DFT results

PBEsol gives tetragonal TaNb3Ru4 (No. 139) (remark: doubtful: the cell and its end members may not have kept one structure) a TaRu–NbRu mixing energy (P4/mmm endmembers as reference) of -0.370 meV per atom.